Crystal  Case  Functional  Remark  Result
a free-standing (100) film of 8 cation layers cut from tetragonal (P42/nmc) ZrO2  indexed on a 3.6 × 3.6 × 5.2 Å cell, with 2 × (O replaced by 2 F) on each face per 37 Å² cell  r2SCAN+rVV10  not checked against measurements  mean metal–ligand bond distance ⟨d⟩ in metal layer 1 numbered from the surface and averaged over the two faces 2.058 Å; mean metal–ligand bond distance ⟨d⟩ in metal layer 2 numbered from the surface and averaged over the two faces 2.155 Å; mean metal–ligand bond distance ⟨d⟩ in metal layer 3 numbered from the surface and averaged over the two faces 2.166 Å; mean metal–ligand bond distance ⟨d⟩ in metal layer 4 numbered from the surface and averaged over the two faces 2.158 Å
freestanding polar orthorhombic (Pmn2_1) HfO2 (110) slab with 2 cation layers  indices based on a 3.4 × 5.1 × 3.8 Å unit cell, bare surfaces  r2SCAN+rVV10  not checked against measurements  mean metal–ligand bond distance ⟨d⟩ in metal layer 1 numbered from the surface and averaged over the two faces 2.110 Å
free-standing (101) slab of tetragonal (P42/nmc) Hf0.5Zr0.5O2 with 5 cation layers  indexed with a = 3.6 Å, b = 3.6 Å, c = 5.2 Å, alternating Hf/Zr planes, -3% in-plane biaxial strain, unpassivated  r2SCAN+rVV10  not checked against measurements  mean bond length in cation plane 1 from the P+ surface 2.157 Å; mean bond length in cation plane 2 from the P+ surface 2.145 Å; mean bond length in cation plane 3 from the P+ surface 2.146 Å; mean bond length in cation plane 4 from the P+ surface 2.149 Å; mean bond length in cation plane 5 from the P+ surface 2.159 Å